Simulation summary

Task: estimate the PET-OMat-S (machine-learned potential) result for the point defect La_Pa in Pa3Sb4 (I-43d, no. 220) (substitution level 1/12).
Answer: substitution energy -1.4 eV